Simulation summary

- ordered Hf0.5Zr0.5O2 in Pc, complex of an Y atom occupying a Hf lattice site and a Mg atom occupying a Hf lattice site, polar orthorhombic phase, Hf and Zr in alternate (001) planes, charge -1, atom: Y with 7 O at 2.14 to 3.05 Å, part of the defect: HSE06 ΔSCF on r²SCAN geometries (remark: such values missed their lab check, which had only other elements) Y 3d XPS chemical shift vs. Y on the Hf site (q = -1) 0.33 eV
- hexagonal La2O3 in P-3m1, Y on La's site next to interstitial H, charge +1, atom: Y with 6 O at 2.17 to 2.55 Å and 1 H at 2.42 Å, part of the defect: r²SCAN ΔSCF (remark: such values missed their lab check, which had only other elements) Y 3d XPS chemical shift vs. Y on the La site (q = 0) -0.08 eV, initial-state contribution to the Y 3d core-level shift relative to substitutional Y on the La site in charge state 0 -0.09 eV, Y 3d XPS shift due to final-state effects (referenced to yttrium substituting for lanthanum in the 0 charge state) 0.01 eV